First-principles data

Calculations on K2ReI4Cl2 (space group I4/mmm) with r2SCAN meta-GGA yield a largest local spin magnetic moment μ_spin of 2.528 μB.
Calculations on a neutral Cu interstitial in SiGe (space group P3m1) (32-atom cell, Ge-rich) with GGA-PBE (remark: doubtful: it includes the strain energy of another functional's geometry) yield a defect formation enthalpy ΔHf of 1.91 eV.